First-principles data

With PBEsol, we obtain for MgIn2PbCl6 in R3 a density of 3.948 g/cm³, a mean nearest-neighbour distance of 2.662 Å, a unit-cell parameter a of 7.384 Å, a unit-cell edge length c of 18.00 Å and a ⟨d⟩ from the Mg site to its 6 NNs of 2.507 Å.